Calculated properties

Crystal; Symmetry; Method; Shear elastic modulus [GPa]; Elastic modulus [GPa]
N5 Nb4; I4/m, No. 87; r2SCAN; 171; 429
Li2 Mg1 O2; P-3m1, No. 164; r2SCAN+rVV10; 94; 224
Ga2 Ge2 S1 Te2 Zn1; P-3m1, No. 164; r2SCAN+rVV10; 22; 54
B4 C17 Ti14 W4; P-3m1, No. 164; r2SCAN; 184; 453
rock-salt InSe; Fm-3m, No. 225; r2SCAN+rVV10; 14; 39
I5 Sn1 Y1; C2/m, No. 12; r2SCAN; 4; 10
KC8; Fddd; r2SCAN; 79; 191
ordered In0.5GaAl0.5O3; Pna2_1, No. 33; r2SCAN+rVV10; 55; 145
C3 Ga1 Ti2 V2; P6_3/mmc, No. 194; r2SCAN; 157; 378
Ba4Fe3Cr(SO4)8; P1; r2SCAN+U; 23; 59
Ca1 N36 Na9 Zr24; P2, No. 3; r2SCAN; 80; 201
KNa3Nb2SbAsO12; C2/m; r2SCAN; 82; 203
Ge4 N6 Sr11; P4/nbm, No. 125; r2SCAN; 33; 80
Ga1 Hf1 Se3; R3m, No. 160; r2SCAN+rVV10; 23; 58
F1 Li7 O3; P-3m1, No. 164; r2SCAN; 63; 150
Cl2 H6 Li3 O6 Sb1; R-3m, No. 166; r2SCAN+rVV10; 17; 44
Al8 Ni2 Pd5; R-3m, No. 166; r2SCAN; 54; 146
F1 Li2 Na1 S1; P6_3/mmc, No. 194; r2SCAN+rVV10; 29; 70
Ni2ZnAl; Fm-3m; r2SCAN; 52; 141
O13 Sc2 Zr5; R3, No. 146; r2SCAN; 100; 259
YPt5Al; P4/mmm; r2SCAN; 69; 183
Co1 Ga2 Mg1; Pnma, No. 62; r2SCAN; 56; 142
Ag1 Bi1 Ca6 Cu5 P5; P-62m, No. 189; r2SCAN; 47; 116
N1 O2 Rb1 Zr2; P6_3/mmc, No. 194; r2SCAN; 71; 182